With r2SCAN, we obtain for tetragonal InO (indium monoxide) (space group I4/mmm, No. 139) an enthalpy of formation of -1.55 eV atom⁻¹.

Calculations on Ti3Ni2Zn3 (space group P-62m) with r2SCAN yield an enthalpy of formation of -0.31 eV atom⁻¹.

With r2SCAN, we obtain for wolframite-type scandium tantalate (space group P2/c, No. 13) an enthalpy of formation of -3.49 eV atom⁻¹.

Calculations on tetradymite-type Sb2Te2Se (space group R-3m) with r2SCAN+D4 yield an enthalpy of formation of -0.19 eV atom⁻¹.

With r2SCAN, we obtain for orthorhombic FeGe<sub>2</sub>Mn<sub>3</sub> (space group Amm2, No. 38) an enthalpy of formation of -0.09 eV atom⁻¹.

With r2SCAN, we obtain for triclinic GeLiSe<sub>2</sub> (space group P-1, No. 2) an enthalpy of formation of -0.74 eV atom⁻¹.

Calculations on ZnO (zinc oxide) with r2SCAN yield an enthalpy of formation of -1.64 eV atom⁻¹. In the lab, it shows a formation enthalpy of -348.28 kJ/mol (298.15 K).

With r2SCAN+rVV10, we obtain for monoclinic ZnC<sub>4</sub>O<sub>4</sub>·2H<sub>2</sub>O (space group C2/c, No. 15) an enthalpy of formation of -0.88 eV atom⁻¹.

Calculations on tetragonal InScZr<sub>2</sub> (space group I4/mmm, No. 139) with r2SCAN yield an enthalpy of formation of -0.30 eV atom⁻¹.

With r2SCAN, we obtain for hexagonal CoTe (cobalt(II) telluride) (space group P6<sub>3</sub>/mmc, No. 194) an enthalpy of formation of -0.04 eV atom⁻¹. As measured, it has a formation enthalpy of -38 kJ/mol (298 K).

With r2SCAN, we obtain for tetragonal Ni<sub>4</sub>P<sub>3</sub>Y (space group P4/mmm, No. 123) an enthalpy of formation of -0.86 eV atom⁻¹.

With r2SCAN, we obtain for YAl2Si2 (space group P-3m1) an enthalpy of formation of -0.41 eV atom⁻¹.

Calculations on monoclinic GeO<sub>8</sub>Ti<sub>3</sub> (space group P2/m, No. 10) with r2SCAN yield an enthalpy of formation of -2.93 eV atom⁻¹.

With r2SCAN, we obtain for Ba2IrO4 (space group I4/mmm) an enthalpy of formation of -2.13 eV atom⁻¹.

Calculations on monoclinic C<sub>5</sub>Ti<sub>6</sub> (space group C2/m, No. 12) with r2SCAN yield an enthalpy of formation of -0.98 eV atom⁻¹.

Calculations on rhombohedral N<sub>2</sub>YZr (space group R-3m, No. 166) with r2SCAN yield an enthalpy of formation of -1.97 eV atom⁻¹.

Calculations on orthorhombic GeSc<sub>2</sub> (space group Pnma, No. 62) with r2SCAN yield an enthalpy of formation of -0.74 eV atom⁻¹.

Calculations on tetragonal Al<sub>5</sub>Cu<sub>2</sub>Zr (space group I4/mmm, No. 139) with r2SCAN yield an enthalpy of formation of -0.37 eV atom⁻¹.

Calculations on NASICON-type Hf<sub>2</sub>KO<sub>12</sub>P<sub>3</sub> with r2SCAN yield an enthalpy of formation of -3.00 eV atom⁻¹.

Calculations on hexagonal Ge<sub>3</sub>Hf<sub>5</sub> (space group P6<sub>3</sub>/mcm, No. 193) with r2SCAN yield an enthalpy of formation of -0.74 eV atom⁻¹.

Calculations on orthorhombic CTaV<sub>2</sub> (space group Cmcm, No. 63) with r2SCAN yield an enthalpy of formation of -0.44 eV atom⁻¹.

Calculations on Ge2SbTeZr2 (space group P4mm) with r2SCAN+rVV10 yield an enthalpy of formation of -0.79 eV atom⁻¹.

With r2SCAN, we obtain for Hf2ZrC3 (space group P-3m1) an enthalpy of formation of -1.05 eV atom⁻¹.

Calculations on Nb4V2Si5 (space group Ibam) with r2SCAN yield an enthalpy of formation of -0.68 eV atom⁻¹.

With r2SCAN, we obtain for rhombohedral Al<sub>2</sub>Zn<sub>3</sub> (space group R-3m, No. 166) an enthalpy of formation of 0.03 eV atom⁻¹.

With r2SCAN, we obtain for cubic Ga<sub>3</sub>MgNi<sub>4</sub> (space group Im-3m, No. 229) an enthalpy of formation of -0.34 eV atom⁻¹.

Calculations on rhombohedral AlGeTe<sub>3</sub> (space group R-3, No. 148) with r2SCAN+rVV10 yield an enthalpy of formation of -0.30 eV atom⁻¹.

With r2SCAN, we obtain for orthorhombic Ba<sub>2</sub>S<sub>4</sub>Ti (space group Pnma, No. 62) an enthalpy of formation of -2.13 eV atom⁻¹.

Calculations on hexagonal Ga<sub>3</sub>Lu<sub>5</sub> (space group P6<sub>3</sub>/mcm, No. 193) (non-spin-polarized) with r2SCAN yield an enthalpy of formation of -0.16 eV atom⁻¹.

Calculations on tetragonal AuNiTi (space group I4mm, No. 107) with r2SCAN yield an enthalpy of formation of -0.47 eV atom⁻¹.

Calculations on manganese aluminum boride MAB phase (space group Cmmm, No. 65) with rev-vdW-DF2 yield an enthalpy of formation of -0.49 eV atom⁻¹.

With r2SCAN, we obtain for orthorhombic BPd<sub>2</sub> (space group Pnnm, No. 58) an enthalpy of formation of -0.28 eV atom⁻¹.